- CaZnSiGeN4 (I-4): HSE06 hybrid DFT mean electron effective mass 0.29 m_e
- NaAcPb2Se4 (I-4m2): DFT (PBEsol) mean electron effective mass 0.27 m_e
- Li2UBr6 (P-31c), atomically thin sheet, 1-layer: LDA+U (remark: not the ground state; doubtful) mean electron effective mass 6.35 m_e
- In3Al2AsSb4 (C2): r2SCAN+SOC mean electron effective mass 0.05 m_e
- RbBeF3 (P212121): r2SCAN meta-GGA mean electron effective mass 0.57 m_e
- CaTlBr3 (P21/m), sheet, 1 layer: DFT-LDA mean electron effective mass 1.24 m_e
- CdMgZn4Te6 (Cm): DFT (PBEsol) mean electron effective mass 0.09 m_e
- wolframite-type GaTaO4: HISS+SOC mean electron effective mass 0.86 m_e
- GaAl4As5 (I-4m2): DFT (PBEsol) (remark: doubtful) mean electron effective mass 0.32 m_e
- BaPbZr2O6 (R3): HSE06 hybrid DFT (remark: doubtful) mean electron effective mass 4.39 m_e
- RaSrCdSb2 (Cmc2_1): r2SCAN meta-GGA mean electron effective mass 0.28 m_e
- SbSeCl (R-3m), sheet, 3 layers: HSE12+SOC mean electron effective mass 0.20 m_e
- Ca2CoTeO6 (P2_1/c): r2SCAN meta-GGA (remark: doubtful: the cell isn't fully relaxed) mean electron effective mass 2.16 m_e
- NbSe2Cl2 (P-1): rev-vdW-DF2 (remark: doubtful) mean electron effective mass 1.14 m_e
- HgZn2S3 (P2_1): DFT-LDA mean electron effective mass 0.09 m_e
- MgAgInSe2S (Cm): SCAN mean electron effective mass 0.14 m_e
- LuInI6 (C2), atomically thin sheet, 2 ML: r2SCAN+D3(BJ) mean electron effective mass 1.16 m_e
- K2Au4AsPSe8 (P222): TASK (remark: doubtful) mean electron effective mass 0.80 m_e
- Cs2GeCl5Br (I4mm): r2SCAN+SOC mean electron effective mass 0.69 m_e
- Cu2Bi2HfO4SeS (Cmcm): r2SCAN meta-GGA mean electron effective mass 0.25 m_e
- Al3GaTeSeS2 (Pm): AM05 mean electron effective mass 0.56 m_e
- RbTlCdSe2 (C2/m): HSE06 hybrid DFT mean electron effective mass 0.57 m_e
- Sn2SO3 (R-3m): DFT (PBEsol) mean electron effective mass 0.29 m_e
- RbLiZnO2 (C2/m): HSE03 mean electron effective mass 0.36 m_e
- Mg3HgTe2Se2 (Cmm2): WC mean electron effective mass 0.13 m_e
- IrPTe (Pmn2_1): HSE06 hybrid DFT mean electron effective mass 0.48 m_e
- Ga2TeSe4 (I4/m): MS-B86bl mean electron effective mass 0.29 m_e
- LaAuO (R-3m): DFT (PBEsol) mean electron effective mass 0.60 m_e
- CsCuS (Cmcm): HSE06 hybrid DFT mean electron effective mass 0.44 m_e
- TaTe4Cl (C2/c): rMGGAC (remark: doubtful) mean electron effective mass 0.68 m_e
- NaAg3ZrSeS3 (R3m): DFT (PBEsol) mean electron effective mass 0.29 m_e
- Cd2MgZnO4 (P1): r2SCAN meta-GGA mean electron effective mass 0.19 m_e